Calculated properties

ωB97M-V//ωB97X-D3(BJ) predicts that the gas-phase dissociative ionization e⁻ + TeMe(vinyl) → Te(vinyl)⁺ + CH3 + 2 e⁻ (remark: not checked against measurements) has a thermochemical reaction threshold ΔE(0 K) of 10.47 eV.